WNbO4 in #113 by LAK (remark: doubtful: it includes the strain energy of another functional's geometry) → formation enthalpy -2.48 eV/atom
TaReSe3Te in #156 by PET-OMat-S (machine-learned potential) (remark: doubtful: it includes the strain energy of another functional's geometry) → formation enthalpy -0.32 eV/atom
Sr2MnVO6 in #123 by PBEsol (remark: doubtful: it includes the strain energy of another functional's geometry) → formation enthalpy -2.64 eV/atom
ordered RuGe0.25Si0.75 in #146 by vdW-DF-C09 (remark: doubtful: it includes the strain energy of another functional's geometry) → formation enthalpy -0.51 eV/atom
Ta5TiC3Si3 in #8 by SCAN (remark: doubtful: it includes the strain energy of another functional's geometry) → formation enthalpy -0.38 eV/atom
SnCSi2O8 in #5 by PBE → formation enthalpy -1.90 eV/atom
ordered In0.1Ga0.1Al0.8As in #8 by PBE+D3(BJ) (remark: doubtful: it includes the strain energy of another functional's geometry) → formation enthalpy -0.37 eV/atom
HfTaTi2Si4 in #47 by RPBE (remark: doubtful: it includes the strain energy of another functional's geometry) → formation enthalpy -0.40 eV/atom